Calculated properties

Q: What does PBE+D3(BJ) give for Mg2SnGeO6 [R3] (+1% biaxial strain in the (11-20) plane)?
A: The energy relative to the unstrained cell is 1.918 meV/atom and the mean in-plane stress, positive in tension is 2.841 GPa.

Q: What does Stillinger-Weber (force field) give for HgZn2SeTe2 [P3m1] (-1.2% biaxial strain in the (0001) plane)?
A: The energy relative to the unstrained cell is 2.192 meV/atom and the mean in-plane stress, positive in tension is -1.089 GPa.